Simulation summary

Task: estimate the HSE06 hybrid DFT result for Sr6IrO [P-31m] (-0.8% uniaxial strain along [0001]).
Answer: mean density of states in a window of roughly ±0.2 eV centred on E_F 0.552 states/eV per atom, ΔE vs. the undeformed cell 0.460 meV atom⁻¹ and σ_uniaxial (tensile > 0) -0.494 GPa

Q: What does HSE06 hybrid DFT give for FeCo4Pt [F-43m, No. 216]?
A: The mean density of states in a window of roughly ±0.2 eV centred on E_F is 0.504 states/eV per atom, the spin polarization near the Fermi level is -52.37 % and the largest atomic spin magnetic moment is 3.406 Bohr magnetons.

Q: What does r2SCAN meta-GGA give for VTa8 [I4/mmm, No. 139]?
A: The mean density of states in a window of roughly ±0.2 eV centred on E_F is 1.302 states/eV per atom.

Q: What does r²SCAN+rVV10 give for NbMoTe4 [Amm2, No. 38]?
A: The mean density of states in a window of roughly ±0.2 eV centred on E_F is 0.540 states/eV per atom.

Q: What does r2SCAN meta-GGA give for Nb3TaMo4 [P4/mmm, No. 123]?
A: The mean density of states in a window of roughly ±0.2 eV centred on E_F is 0.624 states/eV per atom, the Hill shear modulus is 77.39 GPa, the Young's modulus (Voigt–Reuss–Hill average) is 208.6 GPa, the elastic modulus C11 is 397.5 GPa, the elastic modulus C12 is 145.5 GPa and the elastic modulus C13 is 143.8 GPa.

Q: What does AM05 give for ZnAl2B6 [P6/mmm, No. 191] (in the MgAl2B6 lattice)?
A: The mean density of states in a window of roughly ±0.2 eV centred on E_F is 0.106 states/eV per atom.

Task: estimate the rMS-RPBEl result for WC-type NbN [P-6m2].
Answer: mean density of states in a window of roughly ±0.2 eV centred on E_F 0.105 states/eV per atom

Q: What does DFT-LDA give for Sc2TiInO6 [R3, No. 146] (remark: doubtful: the smearing may have much effect on the result)?
A: The mean density of states in a window of roughly ±0.2 eV centred on E_F is 0.509 states/eV per atom, the spin polarization near the Fermi level is 56.78 % and the largest atomic spin magnetic moment is 0.486 Bohr magnetons.

Q: What does DFT-LDA give for Ba4PtP [P2/m, No. 10]?
A: The mean density of states in a window of roughly ±0.2 eV centred on E_F is 0.542 states/eV per atom.

Task: estimate the r2SCAN meta-GGA result for Ba2AsVN4 [P4mm, No. 99].
Answer: mean density of states in a window of roughly ±0.2 eV centred on E_F 0.168 states/eV per atom

Q: What does WC give for Pt2Au3 [R-3m, No. 166]?
A: The mean density of states in a window of roughly ±0.2 eV centred on E_F is 0.467 states/eV per atom.

Task: estimate the TM result for Ti5Zn3 [Cmmm].
Answer: mean density of states in a window of roughly ±0.2 eV centred on E_F 0.969 states/eV per atom

Task: estimate the DFT (PBEsol) result for Ni7GaAs2 [I4/mmm, No. 139] (under biaxial strain of -1% in the (001) plane).
Answer: mean density of states in a window of roughly ±0.2 eV centred on E_F 0.430 states/eV per atom, ΔE vs. the undeformed cell 1.256 meV atom⁻¹ and direction-averaged in-plane stress σ_ip (positive for tension) -1.676 GPa

Q: What does DFT (PBEsol) give for V5Ir4Pd [P4/mmm, No. 123] (in the Nb5Ir4Pd lattice)?
A: The mean density of states in a window of roughly ±0.2 eV centred on E_F is 1.286 states/eV per atom.

Q: What does WC give for TaFe6Cd [P4/mmm, No. 123]?
A: The mean density of states in a window of roughly ±0.2 eV centred on E_F is 0.751 states/eV per atom, the spin polarization near the Fermi level is -52.47 % and the largest atomic spin magnetic moment is 2.278 Bohr magnetons.

Q: What does DFT (PBEsol) give for HfTiCo2Ge4 [P4mm, No. 99]?
A: The mean density of states in a window of roughly ±0.2 eV centred on E_F is 0.556 states/eV per atom, the Hill shear modulus is 84.29 GPa, the Young's modulus (Voigt–Reuss–Hill average) is 211.4 GPa, the elastic modulus C11 is 235.7 GPa, the elastic modulus C12 is 107.4 GPa and the elastic modulus C13 is 99.57 GPa.